1. Ti$_2$N (P4$_2$/mnm), Br diffusing interstitially, fastest diffusion direction [001], 1 bar Br$_2$, dilute limit assumed, compound formation neglected: RPBE + harmonic transition-state theory on rescaled r2SCAN geometries and vibrations (remark: not checked against measurements; the small cell strains the saddle, raising its energy; one saddle of the network is mostly a move of host atoms, with an assumed prefactor; rough, as the barrier is comparable to kT) log10 permeability in atoms/(m·s) at 100 °C -42.7, log10 permeability in atoms/(m·s) at 400 °C -16.2, log10 permeability in atoms/(m·s) at 800 °C -3.9